First-principles data

orthorhombic GaAgTeS [I2$_1$2$_1$2$_1$, orthorhombic] by GW (G0W0@r2SCAN) => computed band gap E$_g$ 1.72 eV
tetragonal AgCu$_3$Sc$_2$ [P4mm, tetragonal] by r²SCAN => EFG V$_{zz}$ (Ag) -3.23 ×10²¹ V/m², Ag quadrupolar asymmetry parameter η$_Q$ 0.00
TaIrZn [Cmcm] by r²SCAN => bulk modulus K 226 GPa
tetragonal BiPd$_4$BaAs$_2$ [P4/mmm, tetragonal] by r²SCAN => density of states at the Fermi energy including spin-orbit interaction 0.56 per eV per atom
tetragonal ZnPd$_5$Ti$_4$ [P4/mmm, tetragonal] by r²SCAN => DOS at the Fermi level 0.70 per eV per atom
monoclinic C$_{20}$H$_{12}$Cl$_2$HgN$_2$ [P2/c, monoclinic] by r2SCAN+rVV10 => m*$_{DOS}$ (electrons) 7.1 m_0, effective conduction band density of states (300 K) 4.7e+20 cm⁻³, energy distance from the lowest conduction band to the next 0.00 eV, hole effective mass m$_p$* 3.5 m_0, effective hole mass for density of states calculations 5.2 m_0, effective DOS N$_v$ (T = 300 K) 3e+20 cm⁻³
tetragonal Au$_2$SrTe$_2$ [I4$_1$/amd, tetragonal] by r2SCAN+rVV10 => ⟨V$_{Bader}$⟩(Sr) 20.5 Å3, ⟨V$_{Bader}$⟩(Au) 30.3 Å3, ⟨V$_{Bader}$⟩(Te) 37.7 Å3
MgMnO2 [Pmmn] by r2SCAN+U => effective mass of electrons 0.35 m_0
monoclinic Mo$_2$TiTe$_6$ [C2/m, monoclinic] by r2SCAN+rVV10 => interband contribution to ε$_2$ at 3 eV 15, interband contribution to ε$_2$ at 5 eV 8.0
Y6P3TeS2 [C2/m] by r²SCAN => cell volume per atom 23.4 Å³ per atom
monoclinic ordered SrSn$_{0.5}$Ge$_{0.5}$Te$_2$ [P2/m, monoclinic] by r2SCAN+rVV10 => b-axis electron effective mass 0.19 m_0, effective electron mass in the a direction 0.23 m_0, conduction-band effective mass normal to the (001) plane 1.4 m_0
tetragonal Ni$_2$LaP$_4$ [I4/mmm, tetragonal] by r²SCAN (remark: metallic, and in good metals electrons carry most of the heat) => Pugh's ductility index (B/G) 2.26, longitudinal sound velocity v$_L$ 6.11 km/s, S-wave velocity V$_S$ 3.22 km/s, mean sound velocity v$_m$ 3.61 km/s, Debye temperature T$_D$ 420 K, κ$_{min}$ 1.1 W/(m·K)
tetragonal FeVTa$_2$ [P4/mmm, tetragonal] by r²SCAN => density 13 g/cm3
rhombohedral Ag$_4$SrBr$_8$ [R$\bar{3}$m, rhombohedral] by r2SCAN+rVV10 => cell volume per atom 29.8 Å³ per atom
tetragonal ordered Mg$_{0.5}$Zn$_{0.5}$SnAs$_2$ [I$\bar{4}$, tetragonal] by r2SCAN+rVV10 => magnitude of C$_Q$(Zn) 1.33 MHz, highest-frequency Zn NQR line 0.399 MHz, EFG V$_{zz}$ (As) -19.8 ×10²¹ V/m², As quadrupolar asymmetry parameter η$_Q$ 0.58, magnitude of C$_Q$(As) 149 MHz, highest-frequency As NQR line 78.5 MHz
orthorhombic Eu$_3$LiSiO$_4$Cl$_3$ [Pmna, orthorhombic] by HSE06 => computed direct band gap 2.81 eV